Computed values

| compound | space group | case | theory | remark | result |
|---|---|---|---|---|---|
| N on O's site in amorphous In-Ga-Zn oxide (In:Ga:Zn = 3:1:1) | - | at an O site originally bonded to Zn at 1.96 Å, Zn at 2.06 Å, In at 2.08 Å, Zn at 2.14 Å | HSE06 | a learned potential made the glass; not checked against measurements, and a related check on crystals missed; the RPA puts such levels lower in energy; one site in one model | charge-state transition level (+1/-1) under the CBM 0.28 eV |
| appearance of F⁺ from gaseous CFBr2I under electron impact (co-products: CBr2I + 2 e⁻) | - | - | CCSD(T)//ωB97X-D3(BJ) | - | 0 K thermochemical limit for the reaction 21.65 eV |
| fluorinated wurtzite ZnO(0001), with 5.6 bridging F per nm² | - | etch step *ZnF + HCl(g) → *ZnF-Cl + H (on 1 F) (HCl splitting its H-Cl bond), 1.08 nm² cell, site where one oxygen atom initially has bonds of 1.94, 2.01, 2.04 and 2.05 Å to zinc | rev-vdW-DF2//r²SCAN+rVV10 | not checked against measurements; other bonds change too; the polar slab has an unscreened field | energy of the same dissociation (from the separated reactants to its lowest product found, which may be bonded otherwise than in the equation) -1.23 eV |
| amorphous In-Ga-Zn oxide (In:Ga:Zn = 4:2:3) | - | Zn atom (bonded to 4 O; 2.61 Å from the defect) at interstitial H (charge -1; as a hydroxyl; nearest metals Zn at 2.4 Å, Zn at 2.6 Å, Ga at 2.7 Å, In at 2.8 Å and In at 2.8 Å) | HSE06 on r²SCAN geometries | such values missed their lab check; a learned potential made the glass; metals trap two of the electrons, and in HSE06 such forms are almost never as stable as charge +1 | nuclear quadrupole coupling constant C_Q of ⁶⁷Zn 21.8 MHz |
| gas-phase reaction AsH2(SH) → AsH + H2S | - | - | ωB97M-V//PBE0-D3(BJ) | not checked against measurements | reaction enthalpy change, ΔH_rxn (298 K) 159.9 kJ/mol; Gibbs free energy of reaction at 298 K and 1 bar 121 kJ/mol; Gibbs free energy of reaction at 500 K and 1 bar 94 kJ/mol; Gibbs free energy of reaction at 700 K and 1 bar 67 kJ/mol |
| gas-phase dissociative ionization e⁻ + MeOCH2CH2OMe → CH3OCH2CH2O + CH3⁺ + 2 e⁻ | - | parent molecule: 1,2-dimethoxyethane | ωB97M-V//ωB97X-D3(BJ) | - | 0 K thermochemical limit for the reaction 13.19 eV |
| β-silicon nitride | P63/m, #176 | H_i center | HSE06 | - | r_min(H–N), charge state q = +1 1.09 Å; r_min(H–Si), charge state q = -1 1.60 Å |
| amorphous InGaZnO4 quenched at 270 K/ps | - | In atom (with a share of the trapped electrons; neighbours O at 2.22, 2.32 and 2.52 Å; nearest metal Zn at 3.06 Å; 3.89 Å from the defect) at interstitial H (charge -1; as a hydroxyl; nearest metals Zn at 2.4 Å, Ga at 2.4 Å, Ga at 2.8 Å, Ga at 3.4 Å and Ga at 3.6 Å) | LAK on r²SCAN geometries | such values missed their lab check, which had only other elements; a learned potential made the glass; metals trap two of the electrons, and in HSE06 such forms are almost never as stable as charge +1; includes a lasting rearrangement of the glass | ¹¹⁵In quadrupolar coupling constant C_Q -273 MHz; η (EFG) 0.50 |
| amorphous SiO2 with 4.1 OH groups/nm² | - | C atom (in C7H8OSi; bonded to H and 2 C; one of 5 alike) of the adsorbed product of the step O-H* + O-SiPh(OMe)2* → (O)2SiPh(OMe)* + MeOH (earlier: SiPh(OMe)3 binds at O-H and loses OMe as MeOH), surface coverage 0.69 nm⁻² | HSE06 ΔSCF on r²SCAN+rVV10 geometries | its lab check passed, but had no case like this; one small patch, and a learned potential made the glass; the surface is metastable, as it has a lower form; the product may have lower forms | C 1s BE (vs. E_vac of the adsorbate-free surface, one-point calibration to experiment) 290.38 eV |
| polar orthorhombic hafnia | Pca21, #29 | He interstitial migration, path: the lowest for long-range travel along one line, charge 0 | PBEsol | a rival form or path lies close; not checked against measurements | lowest eigenvalue of the saddle-point elastic dipole tensor relative to the orientation-averaged ground state (positive for lattice expansion) -2.5 eV; intermediate principal component of the activation elastic dipole, saddle point minus orientation-averaged ground state (positive if it expands the crystal) 4.8 eV; highest principal value of the activation elastic dipole tensor (saddle point minus orientation-averaged ground state, positive for expansion) 13.9 eV |
| bare W(100) surface | - | one impact of a neutral 25 eV He atom, incident along the normal, on a line that passes 1.27 Å from W at the top and 1.01 Å from W 1.5 Å below the top, slab at 0 K, at the moment of the greatest force on the projectile | r²SCAN molecular dynamics | one trajectory, not a mean | instantaneous force on the projectile 92.1 eV/Å; d(projectile–nearest W) 1.02 Å; projectile depth coordinate measured from the host's highest atom (positive into the solid) 0.69 Å; projectile kinetic energy 0.62 eV |
| clean Si(001)-2×1 | - | band of the Si-H stretch of SiH3 bonded to C (the lower in wavenumber of 2 such; 2 modes per cell) at the reacting site after the step SiH4(g) → SiH3* + H* (at the two atoms of one dimer (bare Si and bare C)), 2.4 nm² cell | PBEsol | the product may have lower forms | ⟨d⟩ of the stretching bonds 1.502 Å |
| amorphous ternary oxide containing indium and gallium in a mole ratio of 2 to 1 | - | O atom (bonded to 3 In and 1 Ga; 3.43 Å from the defect) at interstitial H (charge +1; as a hydroxyl; nearest metals In at 2.6 Å, In at 2.6 Å, In at 2.9 Å, In at 3.2 Å and Ga at 3.4 Å) | HSE06 on r²SCAN geometries | such values missed their lab check; a learned potential made the glass | ¹⁷O quadrupolar coupling constant C_Q -2.47 MHz |
| substrate-free film of 16 cation planes cut parallel to (210) from a halite-type MgO crystal (Fm-3m) | - | double-sided adsorption, 2 HF per side per (2×1) cell of 39 Å² | r²SCAN+rVV10 | not checked against measurements; sensitive to the arrangement of H; the k-mesh can miss a band edge | mean IE of the two faces 6.41 eV; EA (average of both surfaces) 1.45 eV; computed VBM–CBM gap (counting any surface states) 4.96 eV |
| zinc impurity at the CSL Σ5 (210)[001] symmetric tilt boundary in fcc rhodium | - | on the most open Rh site of the GB, 1 solute/0.81 nm² | r2SCAN | this method missed its lab check | segregation energy ΔE_seg from a bulk Rh substitutional site (negative if bound) -0.10 eV |
| bare Mo(110) surface | - | reaction [C4H9S]* + Mo(MeCp)(CO)2(NO) → [C4H9S]Mo(MeCp)(CO)(NO)* + CO (Mo(MeCp)(CO)2(NO) = dicarbonyl(methylcyclopentadienyl)(nitrosyl)molybdenum) at a full inhibitor layer of butanethiol (bound by BuSH → C4H9S* + ½ H2; 5.9 per nm²), 1.54 nm² periodic slab, gas held at 10 Pa | transition-state theory on r²SCAN+rVV10 | not checked against measurements; from a constrained structure, not a true saddle; the final products' energy is unknown; with estimated vibrations | log₁₀ of the net reaction rate per surface site (s⁻¹) at 150 °C, side reactions ignored -62.1; log₁₀ of the net reaction rate per surface site (s⁻¹) at 250 °C, side reactions ignored -51.0; log₁₀ of the net reaction rate per surface site (s⁻¹) at 350 °C, side reactions ignored -43.5 |